When barium indium oxide [No. 25] is calculated with MACE-MPA-0 (machine-learned potential), the energy difference ΔE with respect to the Ima2 phase is 59.41 meV atom⁻¹.
When β-NaFeO2-type zinc germanium dinitride is calculated with DFT-PBEsol, the energy difference ΔE with respect to the Ima2 phase is -463.4 meV atom⁻¹.
When stishovite (silicon(IV) oxide) is calculated with rSCAN, the energy difference ΔE with respect to the Ima2 phase is 122.1 meV atom⁻¹.
We ran DFT-PBEsol on beta-quartz germanium(IV) oxide and found that its energy difference ΔE with respect to the Ima2 phase is 49.71 meV atom⁻¹.